DFT results

formula & case & functional & remark & harmonic wavenumber [cm-1] \\
\hline
alpha-cristobalite SiO$_2$ (101) surface carrying 4.9 × 10¹⁴ single silanols/cm² & band of the Si-O stretch of O bonded to Hf and Si (mixed with the Hf-O stretch of O bonded to Hf and Si; one mode per cell) at the reacting site before the step O-HfBr3* + NH3 → O-HfBr2(NH2)* + HBr (earlier: HfBr4 binds at O-H and loses Br as HBr), in-plane cell area of 1.6 nm² & HSE06-D3(BJ) & such values missed their lab check in r2SCAN+rVV10 & 1034 \\